According to r2SCAN meta-GGA, the (211) facet of Al4CoY (Pmma) (no spin) has a work function of 4.2 eV.
At the r2SCAN meta-GGA level, the (11-20) facet of Al4Co2Mn (R-3m) shows a work function of 4.7 eV.
According to r2SCAN meta-GGA, the (011) facet of Pd3NiSi4 (P21/m) (no spin) has a work function of 4.8 eV.
According to r2SCAN meta-GGA, the (10-10) facet of Re2Mo2H3 (P-3m1) has a work function of 4.6 eV.
According to r2SCAN meta-GGA, the (11-21) facet of Hf2TeSe (P-6m2) has a work function of 3.7 eV.
At the r2SCAN meta-GGA level, the (10-1) surface of Pt12(BF4)(PO4)(SO4)10 (P2) shows a work function of 6.4 eV.
According to r2SCAN meta-GGA, the (210) facet of MnP-type PtGe has a work function of 5.0 eV.
At the r2SCAN meta-GGA level, the (12-32) facet of Al2Cr3Ti (P-3m1) shows a work function of 4.2 eV.
At the r2SCAN meta-GGA level, the (107) facet of AlTc2 (I4/mmm) shows a work function of 4.1 eV.
According to r2SCAN meta-GGA, the (010) surface of BaB3C2N (Pmma) has a work function of 2.0 eV.
According to r2SCAN meta-GGA, the (110) surface of CaFe8As24 (Pm-3) has a work function of 4.7 eV.
At the r2SCAN meta-GGA level, the (112) facet of Sn2Pb (C2/m) shows a work function of 3.9 eV.
At the GGA-PBEsol level, the (105) facet of FeNb2 (I4/mmm) shows a work function of 4.3 eV.
According to r2SCAN meta-GGA, the (01-13) facet of Al2YSi2 (P-3m1) has a work function of 4.2 eV.
At the r2SCAN meta-GGA level, the (310) facet of Ni2Fe (Cmcm) shows a work function of 4.7 eV.
According to r2SCAN meta-GGA, the (105) facet of AgPd4Ni2 (I4/mmm) has a work function of 4.7 eV.
At the GGA-PBEsol level, the (109) surface of Y7Zn2H10 (I4/mmm) shows a work function of 3.2 eV.
At the r2SCAN meta-GGA level, the (110) facet of SnMn3 (Pm-3m) shows a work function of 3.9 eV.
According to r2SCAN meta-GGA, the (111) facet of Al2CoMn (I4/mmm) has a work function of 4.2 eV.
According to r²SCAN+rVV10, the (20-1) facet of V2K2S5 (C2/c) has a work function of 4.6 eV.
At the r²SCAN+rVV10 level, the (10-11) facet of GaCr2 (P-3m1) shows a work function of 3.6 eV.
According to r2SCAN meta-GGA, the (331) facet of Co3Si (Fm-3m) has a work function of 4.9 eV.
At the GGA-PBEsol level, the (11-20) facet of AlMn3Ti2 (P63/mmc) (no spin) shows a work function of 4.1 eV.
At the r2SCAN meta-GGA level, the (114) surface of Mn4Pd2Cu2N (I4/mmm) shows a work function of 4.6 eV.
According to r2SCAN meta-GGA, the (201) facet of AlPtIrMn2Si (P21/m) has a work function of 4.4 eV.
At the r2SCAN meta-GGA level, the (310) facet of Fe8Mn (I4/mmm) shows a work function of 4.0 eV.
According to r2SCAN meta-GGA, the (010) facet of AlFe (P21/m) has a work function of 4.6 eV.
At the r2SCAN meta-GGA level, the (100) facet of NiCoCr3GeC (F-43m) shows a work function of 3.9 eV.
At the r2SCAN meta-GGA level, the (210) facet of CoCrSi (Pnma) shows a work function of 4.7 eV.
At the r²SCAN+rVV10 level, the (201) facet of Pa2BiS6 (C2/m) shows a work function of 5.0 eV.
At the r2SCAN meta-GGA level, the (101) facet of Ga7CuRu2Fe2 (C2) shows a work function of 4.6 eV.
According to r2SCAN meta-GGA, the (110) surface of NiGa (P213) (no spin) has a work function of 4.8 eV.